Formula & Space group & Method & Remark & Result \\
\hline
KTlSiS$_{3}$ & C2/m, #12 & r2SCAN+rVV10 & - & electron effective mass m* 1.10 m0 \\
K2PtNp3O12 & R-3m & r²SCAN & - & electron DOS mass m$_{de}$ 1.9 m0; N$_{c}$ at room temperature 6.7e+19 cm⁻³; energy of the next same-spin conduction band above the lowest conduction band 0.08 eV; energy of the opposite-spin conduction band minimum above the CBM 0.07 eV; hole mass 2.2 m0; hole density-of-states effective mass 1.6 m0 \\
thallium copper vanadium chloride (TlCuVCl$_{5}$) & C2/c, #15 & r2SCAN+U+rVV10 & - & electron DOS mass m$_{de}$ 4.7 m0; N$_{c}$ at room temperature 2.6e+20 cm⁻³; energy of the next same-spin conduction band above the lowest conduction band 0.00 eV; energy of the opposite-spin conduction band minimum above the CBM 1.77 eV; hole mass 6.0 m0; hole density-of-states effective mass 4.0 m0 \\
BaSbF & P2$_{1}$/m, #11 & r2SCAN+rVV10 & metallic, and in good metals electrons carry most of the heat & Pugh ratio (K/G) 2.31; v$_{l}$ 3.60 km/s; transverse sound velocity 1.89 km/s; mean sound speed 2.11 km/s; Debye temperature 205 K; minimum lattice contribution to the thermal conductivity 0.44 W/(m K) \\
AcI$_{2}$Br & Cmcm, #63 & r2SCAN+rVV10 & - & actinium electric field gradient (V$_{zz}$) -12.2 ×10²¹ V/m²; quadrupole asymmetry parameter for actinium 0.11; iodine electric field gradient (V$_{zz}$) -8.34 ×10²¹ V/m²; quadrupole asymmetry parameter for iodine 0.76; I NQCC (absolute value) 139 MHz; highest I NQR frequency 38.2 MHz \\
Zr8C4N3 & C2/m & r²SCAN & - & Bader volume averaged over Zr sites 13.1 Å3; Bader volume averaged over C sites 14.4 Å3; Bader volume averaged over N sites 13.2 Å3 \\
yttrium silver tin selenide (YAg$_{2}$SnSe$_{4}$) & P2/m, #10 & r²SCAN & - & bare Drude plasma energy 3.16 eV; lowest principal unscreened plasma frequency 2.58 eV; first (lowest) plasmon energy 14.78 eV; threshold photon energy ħω_ib for interband absorption 0.68 eV; percentage of solar radiation absorbed by an opaque slab 67 %; visible light transmittance of a 10 nm film 56 % \\
scandium sulfide (ScS) & P6$_{3}$/mmc, #194 & r²SCAN & - & imaginary part of the interband dielectric function at 0.5 eV 21; imaginary part of the interband dielectric function at 0.75 eV 26; imaginary part of the interband dielectric function at 1 eV 22; imaginary part of the interband dielectric function at 1.25 eV 16; imaginary part of the interband dielectric function at 1.5 eV 13; imaginary part of the interband dielectric function at 2 eV 6.1 \\
intermetallic LaPt$_{4}$GaAl$_{2}$ & R$\bar{3}$m, #166 & r²SCAN & - & occupation n_5d per La atom 2.0; occupied La 5d band centre relative to E$_{F}$ -2.38 eV; occupation n_4f per La atom 0.2; occupied La 4f band centre relative to E$_{F}$ -1.88 eV; occupation n_5d per Pt atom 9.0; occupied Pt 5d band centre relative to E$_{F}$ -3.86 eV \\
sodium magnesium scandium chloride (NaMgScCl$_{6}$) & P$\bar{3}$1c, #163 & r2SCAN+rVV10 & - & average partial charge on sodium by Bader partitioning 0.89 e; average partial charge on magnesium by Bader partitioning 1.74 e; average partial charge on scandium by Bader partitioning 2.03 e; average partial charge on chlorine by Bader partitioning -0.78 e \\
barium platinum phosphide (BaPt$_{4}$P$_{6}$) & C2/c, #15 & r²SCAN & - & shortest P–P bond length 2.21 Å; first-neighbor distance r(Pt–P) 2.37 Å; first-neighbor distance r(Ba–Pt) 2.84 Å \\
intermetallic Ca$_{4}$Cu$_{2}$Ga$_{3}$ & C2/m, #12 & r²SCAN & - & imaginary part of the interband dielectric function at 3 eV 6.4; imaginary part of the interband dielectric function at 5 eV 5.2 \\
intermetallic Y$_{2}$Au$_{3}$Zn$_{9}$ & Cmcm, #63 & r²SCAN & - & DOS at E$_{F}$ with SOC 0.41 per eV per atom \\
BaAg4Al4 & P42/nmc & r²SCAN & - & average partial charge on barium by Bader partitioning 1.24 e; average partial charge on silver by Bader partitioning -1.23 e; average partial charge on aluminum by Bader partitioning 0.92 e \\
intermetallic Li$_{3}$Ga$_{2}$ & R$\bar{3}$m, #166 & r²SCAN & - & density of states at the Fermi level 0.18 per eV per atom \\
thallium uranium bromide (Tl$_{5}$U$_{2}$Br$_{12}$) & C2/m, #12 & r2SCAN+U & - & local magnetic moment on U 2.34 Bohr magnetons \\